At the GW (G0W0 from PBEsol) level, 4H-SiC (space group P63mc) shows a theoretical smallest direct gap of 4.267 eV. As measured, SiC (3C, F-43m) has a smallest direct gap of 6.0 eV (298 K).